Computed values

formula	system	method	remark	result
GaAs	substitutional Pd impurity at the Ga site (PdGa), net spin 2 μB at charge +1 and 3 μB at charge 0	r2SCAN	the spin is unsure; such values missed their lab check	E_rel (q = +1, from the q = 0 geometry) 0.05 eV; electron–phonon coupling strength (Huang–Rhys factor) in charge state +1, from the geometry of charge state 0 3.2; effective vibrational quantum ħΩ at charge +1 along the generalized coordinate Q between charge states +1 and 0 12 meV; E_rel (q = 0, from the q = +1 geometry) 0.06 eV; electron–phonon coupling strength (Huang–Rhys factor) in charge state 0, from the geometry of charge state +1 3.5; effective vibrational quantum ħΩ at charge 0 along the generalized coordinate Q between charge states +1 and 0 14 meV
the aqueous equilibrium [Mo(H2O)6]³⁺ + C2H4NO2⁻ ⇌ [Mo(C2H4NO2)(H2O)4]²⁺ + 2 H2O	ligand, in any protonation state: glycinate	r2SCAN-D4/SMD//B3LYP-D4 with 12 explicit outer waters	the same calculation in ωB97M-V/SMD missed its lab check; the method's mean absolute error on like measurements is 2.9 log units	log K for binding at 25 °C 8.3